RPBE predicts that a 5-atom Cu cluster on Co(0001) (lowest flat-lying form) has a minimum Cu-Cu interatomic distance in the cluster of 2.53 Å, a distance to the nearest surface Co atom of 2.47 Å, a Bader charge transfer from the cluster to the support (positive when the cluster loses electrons) of -0.10 e, a cluster-projected net spin moment, Hirshfeld scheme of 0.5 μ_B and a cluster/support interaction energy with the isolated cluster kept at its adsorbed geometry (positive for attraction) of 6.59 eV.
rev-vdW-DF2 gives the reaction Ni(acac)2* + H* → Ni(acac)* + Hacac* on Ni/Si-terminated NiSi(111) precovered with 2.6 H per nm² (1.54 nm² cell, Hacac: acetylacetone (enol), acac: acetylacetonate) (remark: this method missed its lab check on clean surfaces' barriers; the layer rearranges into a higher form than its reference, and a lower one may exist; only an estimate, as no saddle converged) a barrier height from the separately adsorbed reactants of 1.10 eV.
HSE06 on r2SCAN geometries gives an O atom (bonded to 1 In, 1 Ga and 1 Zn at 1.84 to 2.16 Å) in amorphous In-Ga-Zn oxide (In:Ga:Zn = 1:3:2) (defect-free, quenched sample 2) (remark: such values missed their lab check; a learned potential made the glass) a C_Q (e²qQ/h) of ¹⁷O of 5.50 MHz.
DFT (PBEsol) gives tetragonal HfO2 (P42/nmc) whose cation sites are 6.25% Y and 6.25% Gd and whose O sites are 3.12% vacant for charge compensation (stress-free, one quasi-random Hf28Y2Gd2O62 cell) (remark: not checked against measurements; the tetragonal cell is distorted, and is tetragonal only on average) a one third of the trace of the optical dielectric tensor of 5.04.
DFT-LDA predicts that wz-AlN:Be,Si with 16.7% Be and 16.7% Si as percentages of all cation sites (stress-free, one quasi-random Al32Be8Si8N48 cell) has an open-circuit LA velocity along c, vL^D of 11.04 km s⁻¹.
DFT (r2SCAN) predicts that gallium(III) nitride (space group P63mc, #186) (wurtzite structure, in tension along [10-11], other stresses relaxed) has a stiffness of the softest long-wavelength acoustic mode at a tensile strain of 17.5% of 24.2 GPa.
harmonic transition-state theory on RPBE//rev-vdW-DF2 gives SiClF_ads → SiCl_ads + F_ads on silicon-terminated NiSi2(111) a log₁₀ of the forward rate constant kf (s⁻¹) at 200 °C of 5.5, a log₁₀ of the forward rate constant kf (s⁻¹) at 300 °C of 6.7, a log₁₀ of the forward rate constant kf (s⁻¹) at 400 °C of 7.6 and a log10 kb (s⁻¹ per site, unit coverages) at 300 °C of 4.9.
rev-vdW-DF2 predicts that CH3CCH/RhAl(110) with mixed Al/Rh termination has a shortest C–Rh bond length between adsorbate and surface of 2.12 Å, a shortest C–Al bond length between adsorbate and surface of 2.23 Å, an internal C-H bond length of the adsorbate of 1.10 Å and a length of the longest C-C bond within the adsorbed species of 1.51 Å.
HSE06 + Boltzmann transport with a constant mean free path predicts that Rb5Cd2Tl11 (space group Amm2, #38) (r2SCAN structure, axes a < c < b) (remark: not checked against measurements; it may really have a gap in this method) has a Δρ⊥/ρ0 (orbital, averaged over three axes, Bλ = 100 T·nm) of 5.5 %, a Δρ⊥/ρ0 (orbital, averaged over three axes, Bλ = 1000 T·nm) of 120 %, a longitudinal Lorentz-force magnetoresistance Δρ/ρ0 (three-axis mean, B × mean free path = 100 T nm) of 4.0 % and a longitudinal Lorentz-force magnetoresistance Δρ/ρ0 (three-axis mean, B × mean free path = 1000 T nm) of 37 %.
RPBE predicts that NO adsorbed on Ru(0001), with a full layer of H in fcc hollows (coverage 0.99 per nm², intact) (remark: a bond of the surface opens) has a shortest bond from adsorbate N to surface Ru of 2.06 Å.
PBEsol ΔSCF on r2SCAN geometries gives Sb on Si's site next to interstitial C in diamond cubic Si (space group Fd-3m) (charge -1, atom: Si with 1 C at 1.77 Å, 2 Si at 2.30 Å and 1 Sb at 2.63 Å, 1.8 Å from the defect) (remark: such values missed their lab check; one k-point can split like atoms by about 0.3 eV; the frozen core may make Si's shifts 10 to 20% too large) an EB(Si 2p) − EB(Si 2p, perfect crystal) of -0.18 eV.
r2SCAN+rVV10 predicts that SF4 on the bare p(2×2)-reconstructed Ge(100) surface with buckled dimers (coverage 0.78 per nm², reacted: split into SF2 (on Ge) and 2 × F (on Ge), 2 S-F bonds opened) (remark: this method missed its lab check; other products may be lower) has an adsorption energy of the reacted state relative to the gas-phase molecule (negative if exothermic) of -3.09 eV.
LAK on r2SCAN geometries gives an O atom (bonded to 3 Ga and 1 Zn at 1.85 to 2.22 Å) in amorphous In-Ga-Zn oxide (In:Ga:Zn = 2:3:1) (defect-free, quenched sample 1) (remark: such values missed their lab check; a learned potential made the glass) a C_Q (e²qQ/h) of ¹⁷O of 3.19 MHz.
LAK on r2SCAN geometries predicts that an In atom (bonded to 6 O at 2.01 to 2.41 Å) in amorphous indium gallium zinc oxide with an atomic ratio of In:Ga:Zn = 1:1:2 (defect-free, quenched sample 5) (remark: such values missed their lab check, which had only other elements; a learned potential made the glass; the sign means little, as η is near 1) has a ¹¹⁵In quadrupole coupling C_Q (eQV_zz/h) of 280 MHz.
HISS gives an O vacancy near the SiO2/Si0.75Ge0.25(001) interface, with Si0.75Ge0.25 strained to Si (4.5 Å into the amorphous SiO2 from interface 2, at a site bonded to 2 Si) (remark: one site in one model; one charge is only metastable; not converged with the cell's size; the same calculation in HSE06 missed its lab check) a thermodynamic charge transition level ε(+2/+1) referenced to the Si0.75Ge0.25 valence band maximum of -0.04 eV and a thermodynamic charge transition level ε(+2/0) referenced to the Si0.75Ge0.25 valence band maximum of -0.97 eV.
r2SCAN-D4//ωB97X-D3(BJ) gives the gas-phase dissociative ionization e⁻ + Te(vinyl)Cl → Te(vinyl)⁺ + Cl + 2 e⁻ (remark: not checked against measurements) a minimum energy thermochemically required for the reaction at 0 K of 10.78 eV.
PBEsol on HSE06 geometries gives P on Ge's site next to a vacancy of Si in zinc-blende SiGe (space group F-43m) (an ordered alloy, charge 0, spin 1/2, about Cs symmetry, nucleus: Si with 4 Ge at 2.40 to 2.41 Å, 6.1 Å from the atom with the most spin, mean of 2 alike) (remark: the isotropic part lacks core polarization) a ²⁹Si isotropic hf coupling (Axx + Ayy + Azz)/3 of -12.7 MHz and an A_dip(²⁹Si) (A∥ = A_iso + 2A_dip) of -2.25 MHz.
ωB97M-V//ωB97X-D3(BJ) predicts that the H⁻ + CBr3⁺ ion-pair channel of gas-phase CHBr3 under electron impact (remark: not checked against measurements) has a minimum energy thermochemically required for the reaction at 0 K of 11.00 eV.
ωB97M-V/C-PCM//B3LYP-D4 gives F⁻ attack on a SiF3-OSi(OH)F2 cluster representing SiO2 with Si–O bond rupture in aqueous medium (3 further explicit waters, etchant at 1 mol/L, associative path) (remark: this method missed its lab check) a ΔG of the reactant complex vs. separated reactants (25 °C) of 0.3 kJ mol⁻¹, a Gibbs free energy at 25 °C of adduct intermediate Int1 referenced to the infinitely separated reactants of -42.8 kJ mol⁻¹, a free energy of the second transition state (Si–F bond formation and hydrogen transfer) with respect to the isolated reactants at 25 °C of -1.4 kJ mol⁻¹, a ΔG(separated reactants → adduct Int2) at 25 °C of 1.7 kJ mol⁻¹, an Int3 adduct free energy vs. free reactants (25 °C) of -30.0 kJ mol⁻¹ and a G_rel of the product complex (25 °C, reference: infinitely separated reactants) of -48.4 kJ mol⁻¹.
r2SCAN+rVV10 gives RuO4 adsorbed on bare W(110) (1.13 nm² cell) (remark: a lower, reacted state exists) a molecular E_ads, negative for exothermic adsorption of -9.63 eV.
HSE06 on r2SCAN geometries predicts that an O atom (bonded to 1 Ga and 2 Zn; 3.67 Å from the defect) at an O vacancy (charge +2; the missing O was bonded to 1 Ga and 3 Zn; nearest metals Zn at 2.3 Å, Zn at 2.4 Å, Ga at 2.7 Å, Zn at 2.7 Å and Zn at 3.2 Å) in a-Ga-Zn-O (cation ratio Ga:Zn = 1:5) (remark: such values missed their lab check; a learned potential made the glass) has a C_Q (e²qQ/h) of ¹⁷O of -5.24 MHz.
r2SCAN on r2SCAN+rVV10 geometries predicts that reacted (benzene)(1,3-cyclohexadiene)ruthenium (split into C6H8Ru (on Mo and O) and C6H6 (with no bond to the surface)) on Mo(110) surface with a 1/2 ML (2×1) oxygen overlayer in threefold sites (coverage 0.89 per nm²) (remark: other products may be lower) has an adsorbate-modified work function of 4.03 eV.
RPBE//r2SCAN+rVV10 gives the etch step CCl4(g) → CCl (on 4 Ta) + 3 Cl (each on 3 Ta) (CCl4 breaking its C-Cl bond) on bare Ta(110) (1.23 nm² cell) (remark: not checked against measurements) an energy of reaction, separated reactants to product of -8.83 eV.
LAK on r2SCAN geometries predicts that a Zn atom (neighbours O at 1.97, 1.99, 2.00 and 2.02 Å; nearest metal Zn at 2.80 Å; 4.6 Å from the defect) at an O vacancy (charge +1; the missing O was bonded to 1 Ga and 2 Zn; nearest metals Ga at 1.7 Å, Zn at 1.9 Å, Zn at 2.8 Å, Ga at 3.3 Å and Zn at 3.4 Å) in amorphous indium gallium zinc oxide with an atomic ratio of In:Ga:Zn = 1:1:4 (remark: a learned potential made the glass; this form is never the stable one in HSE06) has an atomic s spin population ρs in the PAW sphere of 0.001 electrons, a p-projected spin density integrated over the atomic PAW sphere of 0.001 electrons and a nd↑ − nd↓ in the atom's PAW sphere of 0.001 electrons.